## R-Nb2O5, ε_[001] = +1.2%, uniaxial
GLLB-SC results
mean electron effective mass: 0.83 electron masses
experimental value: unstrained Nb2O5 (phase not stated): electron mass = 3 m_e (density-of-states)

## Ti2SnSiO8 in #44
SevenNet-0+D3(BJ) (machine-learned potential) results
lowest optical phonon at the zone centre (negative if imaginary): 87.66 cm⁻¹